{"formula": "ZrRuSi(10-10) surface", "sg": "P-62m", "case": "top layer Zr, then Si", "xc": "r²SCAN", "work function [eV]": 3.79}
{"formula": "CoP3 skutterudite(110) surface", "case": "top layer 2 P, then Co2P2", "xc": "r²SCAN", "work function [eV]": 5.24}